Compound	Symmetry	Functional	Calculated band gap Eg [eV]
In2GaP3	I-4m2	hybrid DFT (HSE06)	1.6
orthorhombic Cd2MgS3	Cmc2_1, no. 36	r2SCANh	3.0